formula	symmetry	case	theory	remark	formation energy E_f of the defect with charge +2 for a Fermi level at the top of the valence band [eV]	formation energy E_f of the defect with charge 0 for a Fermi level at the top of the valence band [eV]	ΔHf (EF = E_VBM + Eg/2) [eV]
cubic scandium(III) oxide	Ia-3	Al incorporated on the Sc sublattice (Al_Sc), site 8a, first shell 6 × O at 2.12 Å on average, in the dopant's best-case growth limit, with Al at -6.63 eV and Sc at -8.01 eV versus their elemental reference phases	r²SCAN with HSE06 band edges	not checked against measurements	0.05	0.64	0.64